Computed values

When BiMg2Se3F (space group P21/m) is calculated with r2SCAN+rVV10, the D_calc is 5.54 g/cm3, the signed distance to the hull of all other phases (positive above) is 59 meV per atom and the atomization energy per atom is 3.73 eV per atom.
We ran r2SCAN on IrAu2Pt2O5 (space group Pm, #6) and found that its D_calc is 14.13 g/cm3, its signed distance to the hull of all other phases (positive above) is 52 meV per atom, its atomization energy per atom is 4.48 eV per atom and its Fermi-level density of states is 0.25 per eV per atom.
When Fe2B3 (space group P21/m, #11) is calculated with r2SCAN, the D_calc is 6.17 g/cm3, the signed distance to the hull of all other phases (positive above) is 57 meV per atom, the atomization energy per atom is 5.74 eV per atom and the Fermi-level density of states is 0.38 per eV per atom.
We ran r2SCAN+rVV10 on ScYTe3 (space group R-3, #148) and found that its D_calc is 5.25 g/cm3, its signed distance to the hull of all other phases (positive above) is 52 meV per atom and its atomization energy per atom is 4.73 eV per atom.
When RhAlBaO4 (space group P2/c, #13) is calculated with r2SCAN, the D_calc is 5.89 g/cm3, the signed distance to the hull of all other phases (positive above) is 61 meV per atom and the atomization energy per atom is 5.59 eV per atom.
We ran r2SCAN on Sc2Ge5 (space group R-3m, #166) and found that its D_calc is 5.03 g/cm3, its signed distance to the hull of all other phases (positive above) is 103 meV per atom, its atomization energy per atom is 4.33 eV per atom and its Fermi-level density of states is 0.19 per eV per atom.
We ran r2SCAN on WIn4O5 (space group P21/c, #14) and found that its D_calc is 7.00 g/cm3, its signed distance to the hull of all other phases (positive above) is 37 meV per atom, its atomization energy per atom is 4.70 eV per atom and its Fermi-level density of states is 0.12 per eV per atom.
When ZrMg2O3 (space group I-4m2, #119) is calculated with r2SCAN, the D_calc is 4.81 g/cm3, the signed distance to the hull of all other phases (positive above) is 129 meV per atom, the atomization energy per atom is 5.76 eV per atom and the Fermi-level density of states is 0.13 per eV per atom.
In the lab, OsSbTe (arsenopyrite type, P21/c) shows a density of 10.96 g/cm³ (298 K, X-ray density). We ran r2SCAN+rVV10 on OsSbTe (space group Pbca, #61) and found that its D_calc is 11.04 g/cm3, its signed distance to the hull of all other phases (positive above) is 41 meV per atom and its atomization energy per atom is 4.73 eV per atom.
When PdMnF4 (space group R-3, #148) is calculated with r2SCAN+U+rVV10, the D_calc is 5.41 g/cm3 and the signed distance to the hull of all other phases (positive above) is 24 meV per atom.
We ran r2SCAN on ZrTaN3 (space group Pnma) and found that its D_calc is 9.05 g/cm3, its signed distance to the hull of all other phases (positive above) is 25 meV per atom and its atomization energy per atom is 7.10 eV per atom.
Experimentally, TaBiO4 (phase not stated) has a density of 9.149 g/cm³ (from XRD lattice parameters). We ran r2SCAN on triclinic TaBiO4 and found that its D_calc is 9.22 g/cm3, its signed distance to the hull of all other phases (positive above) is 8 meV per atom and its atomization energy per atom is 5.99 eV per atom.
When Nb4P3N (space group P63/mmc) is calculated with r2SCAN+rVV10, the D_calc is 6.78 g/cm3, the signed distance to the hull of all other phases (positive above) is 88 meV per atom, the atomization energy per atom is 6.42 eV per atom and the Fermi-level density of states is 0.28 per eV per atom.
When Ti2GeO6 (space group P321) is calculated with r2SCAN+rVV10, the D_calc is 4.93 g/cm3 and the atomization energy per atom is 6.30 eV per atom.
We ran r2SCAN+rVV10 on RhBiO3 (space group Cmcm, #63) and found that its D_calc is 9.94 g/cm3 and its atomization energy per atom is 4.55 eV per atom.
When FeCoMg2LiS5 (space group P1, #1) is calculated with r2SCAN, the D_calc is 2.65 g/cm3, the signed distance to the hull of all other phases (positive above) is 60 meV per atom and the atomization energy per atom is 4.01 eV per atom.
We ran r2SCAN+U on V2TiO6 (space group Pmn21, #31) and found that its D_calc is 4.51 g/cm3 and its signed distance to the hull of all other phases (positive above) is 10 meV per atom.
We ran r2SCAN+rVV10 on Al2BiO5 (space group P21/m, #11) and found that its D_calc is 6.48 g/cm3, its signed distance to the hull of all other phases (positive above) is 64 meV per atom and its atomization energy per atom is 5.52 eV per atom.
We ran r2SCAN+rVV10 on GaSb3O6 (space group P-1) and found that its D_calc is 5.50 g/cm3, its signed distance to the hull of all other phases (positive above) is 46 meV per atom and its atomization energy per atom is 4.43 eV per atom.
We ran r2SCAN on FeYSr3N4 (space group P21, #4) and found that its D_calc is 4.70 g/cm3, its signed distance to the hull of all other phases (positive above) is 68 meV per atom and its atomization energy per atom is 4.70 eV per atom.
We ran r2SCAN+rVV10 on ZnTi2GeS6 (space group Imma) and found that its D_calc is 3.67 g/cm3, its signed distance to the hull of all other phases (positive above) is 37 meV per atom and its atomization energy per atom is 4.53 eV per atom.
We ran r2SCAN on WZn3O6 (space group C2, #5) and found that its D_calc is 6.84 g/cm3, its signed distance to the hull of all other phases (positive above) is 71 meV per atom and its atomization energy per atom is 4.81 eV per atom.
When InNiGe (space group C2/m, #12) is calculated with r2SCAN, the D_calc is 7.56 g/cm3, the signed distance to the hull of all other phases (positive above) is 79 meV per atom, the atomization energy per atom is 3.75 eV per atom and the Fermi-level density of states is 0.25 per eV per atom.
When LiC10 (space group Cmmm) is calculated with r2SCAN, the D_calc is 2.16 g/cm3, the atomization energy per atom is 7.08 eV per atom and the Fermi-level density of states is 0.148 per eV per atom.
When Mn2Co4RhGa8 (space group P4/mmm) is calculated with r2SCAN, the D_calc is 8.26 g/cm3, the atomization energy per atom is 3.79 eV per atom and the Fermi-level density of states is 0.341 per eV per atom.
When KZnC13NF4 (space group P1) (no spin) is calculated with r2SCAN+rVV10, the D_calc is 2.21 g/cm3 and the atomization energy per atom is 6.27 eV per atom.
We ran r2SCAN on GeW2O7 (space group P-1) and found that its D_calc is 8.55 g/cm3, its signed distance to the hull of all other phases (positive above) is 83 meV per atom, its atomization energy per atom is 6.03 eV per atom and its Fermi-level density of states is 0.07 per eV per atom.
When SrZr3CS5 (space group P-1) is calculated with r2SCAN, the D_calc is 4.28 g/cm3, the atomization energy per atom is 5.89 eV per atom and the Fermi-level density of states is 0.076 per eV per atom.
We ran r2SCAN on Mn7Ta4Si (space group P-3m1, #164) and found that its D_calc is 11.68 g/cm3, its signed distance to the hull of all other phases (positive above) is 8 meV per atom, its atomization energy per atom is 5.14 eV per atom and its Fermi-level density of states is 0.50 per eV per atom.
We ran r2SCAN on InBS3 (space group P-1) and found that its D_calc is 3.68 g/cm3, its signed distance to the hull of all other phases (positive above) is 38 meV per atom and its atomization energy per atom is 4.09 eV per atom.
In the lab, RuO2 (P42/mnm) shows a cohesive energy of 5.02 eV per atom (heats of formation). In the lab, RuO2 (tetragonal, P42/mnm) shows a density of 6970 kg/m³ (298 K). When modified-fluorite RuO2 is calculated with r2SCAN, the D_calc is 7.76 g/cm3, the signed distance to the hull of all other phases (positive above) is 74 meV per atom, the atomization energy per atom is 5.11 eV per atom and the Fermi-level density of states is 0.41 per eV per atom.
When RuSF2 (space group P21, #4) is calculated with r2SCAN+rVV10, the D_calc is 4.85 g/cm3, the signed distance to the hull of all other phases (positive above) is 38 meV per atom, the atomization energy per atom is 4.34 eV per atom and the Fermi-level density of states is 0.07 per eV per atom.